Calculated properties

r2SCAN+rVV10 run on CrTe2I [Cmcm] finished: formation energy per atom = -0.39 eV atom⁻¹
DFT (r2SCAN) run on Ca2Al3Si [R-3m] finished: formation energy per atom = -0.37 eV atom⁻¹
vdW-DF-cx run on MoS2 [C2/m] finished: formation energy per atom = -0.79 eV atom⁻¹ [expt.: MoS2 (hexagonal, P63/mmc): formation enthalpy -275.7 kJ/mol (298 K)]
DFT (PBEsol) run on Ti2ZnAl [P4/mmm] finished: formation energy per atom = -0.31 eV atom⁻¹
DFT (r2SCAN) run on L10 TiGa finished: formation energy per atom = -0.53 eV atom⁻¹
rev-vdW-DF2 run on Zn2OF2 [C2/c] finished: formation energy per atom = -1.99 eV atom⁻¹
DFT (r2SCAN) run on Li2MgZnGa2 [I4_1/amd] finished: formation energy per atom = -0.22 eV atom⁻¹
DFT (r2SCAN) run on B19 MoRh finished: formation energy per atom = -0.19 eV atom⁻¹
r2SCAN+rVV10 run on TlBa2I5 [I4/mcm] finished: formation energy per atom = -1.72 eV atom⁻¹
DFT (r2SCAN) run on Au2InAl2 [I4/mmm] finished: formation energy per atom = -0.26 eV atom⁻¹
DFT (r2SCAN) run on Co8Be3B6 [Cmmm], no spin finished: formation energy per atom = -0.17 eV atom⁻¹
DFT (r2SCAN) run on ScHf2Si2 [P4/mbm] finished: formation energy per atom = -0.78 eV atom⁻¹